According to a mean-field microkinetic model on rev-vdW-DF2 (worse than guessing on published processes), thermal ALD of CoSi on Co/Si-terminated CoSi(100) from Co(iPr-amd)2, then SiHCl3, then H2 (doses: 10 Pa for 2 s then 100 Pa for 10 s then 100 Pa for 10 s, with 5 s purges, iPr-amd: N,N'-diisopropylacetamidinate) (remark: this model missed its lab check; growth from the precursor alone may be false; the precursor already loosens a ligand as it lands; the model has no sink for the precursor's carbon, so any that stays limits growth; some by-products' volatility is assumed; self-limited growth, with solid Si3N4 favoured; growth that counts as self-limited may still rise with the dose) has a net areal density of Co atoms added per cycle at 200 °C of 3.3 atoms/nm² and a net areal density of Si atoms added per cycle at 200 °C of 3.3 atoms/nm².

At the level of a mean-field microkinetic model on optB88-vdW//rev-vdW-DF2 (worse than guessing on published processes), the CoSi$_{2}$ film grown by thermal ALD from successive CoH(PF$_{3}$)$_{4}$, SiHCl$_{3}$ and H$_{2}$ exposures, in that order, on Si-terminated CoSi$_{2}$(111) (doses: 10 Pa for 2 s then 100 Pa for 10 s then 100 Pa for 10 s, with 5 s purges) (remark: this model missed its lab check; growth from the precursor alone may be false; some by-products' volatility is assumed; unlimited, CVD-like growth from an endless supply of gas) shows a net areal density of Co atoms added per cycle at 300 °C of 0.38 atoms/nm² and a net areal density of Si atoms added per cycle at 300 °C of 0.74 atoms/nm².

At the level of a mean-field microkinetic model on rev-vdW-DF2 (worse than guessing on published processes), two-step thermal ALD of Co on Co(0001), with a Co$_{2}$(CO)$_{8}$ dose followed by a 1,3-cyclohexadiene dose (doses: 10 Pa for 2 s then 100 Pa for 10 s, with 5 s purges, chd: 1,3-cyclohexadiene) (remark: this model missed its lab check; may miss an oxide, with no Hubbard U; the model has no sink for the precursor's carbon, so any that stays limits growth; saturation is unsure, as dense layers rebuild the surface; unlimited, CVD-like growth from an endless supply of gas, with solid C favoured) shows a net areal density of Co atoms added per cycle at 100 °C of 28 atoms/nm² and a net areal density of Co atoms added per cycle at 200 °C of 980 atoms/nm².